Computed values

- gaseous Zr(SiH3)(NMe2)3, name: tris(dimethylamido)(silyl)zirconium: ωB97M-V//ωB97X-D3(BJ) ionized-orbital character not attributable to occupied free-atom shells (vertical ionization) 5 %, rms radius of the hole orbital for vertical ionization 1.8 Å
- oxygen vacancy in amorphous mixed Ga–Zn oxide, metal ratio Ga:Zn = 1:1, mean over sites: HISS + transition-state theory with r²SCAN prefactors (remark: a learned potential made the glass; not checked against measurements; in r2SCAN it would probably ionise first at most sites; a larger cell would probably lower r2SCAN's barrier at some sites) log10(rate/s⁻¹) at T = 100 °C, vacancy migration by the lowest-barrier single hop, charge 0 -15.1, log10(rate/s⁻¹) at T = 250 °C, vacancy migration by the lowest-barrier single hop, charge 0 -6.9, log10(rate/s⁻¹) at T = 400 °C, vacancy migration by the lowest-barrier single hop, charge 0 -2.3